the gas-phase oxidative addition RhH(CO)3 + H2O → RhH2(OH)(CO)3 was studied in ωB97M-V//ωB97X-D3(BJ) (remark: this method missed its lab check on activation energies), where its H(TS) − H(separated reactants) at 298 K on the singlet (S = 0) surface equals 156.6 kJ mol⁻¹.